First-principles data

Within r2SCAN-L, MgAlScCd [No. 139] is found to have a D(E) averaged from about 0.4 eV below to about 0.4 eV above EF of 0.457 states/eV per atom. Within r2SCAN+SOC, Se at the As position (SeAs) in Al4N2PAs [No. 156] (substituted fraction x = 1/4) is found to have a D(E) averaged from about 0.4 eV below to about 0.4 eV above EF of 0.126 states/eV per atom. A neutral Mo vacancy defect (VMo) (site 3 of 4) in Mo4SSe2Te5 [No. 8] (24-atom supercell) was studied in r2SCAN+rVV10, where its average nearest-neighbor outward relaxation at the defect site equals 0.019 Å and its maximum host-atom displacement equals 0.469 Å. Within WC, the La2Ni3Si2(0 0 1) surface [No. 12] (slab thickness = 11.9 Å) is found to have a calculated electronic band gap of 0.0 eV. the RbBrF6(11-20) surface [No. 166] (slab thickness = 11.7 Å) was studied in LDA, where its calculated min. direct gap equals 3.991 eV. Within r²SCAN, a (001) film of LiYbO2 (about 7 Å thick, with Er for the outermost Yb) (remark: doubtful: the cell isn't fully relaxed; 4f levels left out) is found to have an electron affinity χ of 1.6 eV. Ag substituting for Au (next to 12 Au) in PdAu7 [Fm-3m] (3.57% Ag) was studied in GGA-PBEsol (remark: doubtful: the k-mesh, or the interpolation on it, may be too coarse), where its D(E) averaged from about 0.4 eV below to about 0.4 eV above EF equals 0.284 states/eV per atom. Within r2SCAN+rVV10, an atomically thin sheet of SnGeTe2 [No. 160] (1L) is found to have a cleaving energy of 0.4 J/m^2. La2FeCo3As2N2 [Cm] was studied in MACE-MPA-0 (machine-learned potential), where its speed of sound (shear waves, polycrystal) equals 2.696 km s⁻¹ and its elastic Debye temperature θD equals 369.4 K. Within r2SCAN+SOC, the HfTi4C2N3(0 0 1) surface [No. 12] (slab thickness = 14.5 Å) (remark: doubtful: it includes the strain energy of another functional's geometry) is found to have an E_surf of 2.5 J/m^2. CoNi4Cu [No. 123] was studied in r²SCAN, where its ΔHf equals 0.0 eV per atom. Within r2SCAN+D3(BJ)-ATM, a neutral Se-on-W antisite defect (SeW) (next to 6 S) in WMoSSe3 [No. 187] (36-atom supercell) is found to have a calculated ε(lowest unoccupied) − ε(highest occupied) of 0.000 eV. Within r²SCAN, Sn substituting for In in Mg9AgIn2 [P4/mmm] (1 in 8) is found to have a cell parameter a of 4.391 Å, a lattice parameter c of 13.34 Å, an average distance from the dopant site to its 12 nearest neighbors of 3.148 Å and a change in cell volume per atom of 0.017 %. Bi at the As position (BiAs) in CaIn2As2O7 [No. 155] (substituted fraction x = 1/6) was studied in GGA-PBEsol, where its substitution energy equals 0.1 eV. Ti2FePtSb2 [I-42d] was studied in r²SCAN (remark: doubtful), where its average electron effective mass equals 0.68 m_0. Within r²SCAN, YSc2O4 [Cmcm] is found to have a cell parameter a of 3.118 Å, a unit cell dimension b of 10.33 Å and a lattice parameter c of 10.30 Å.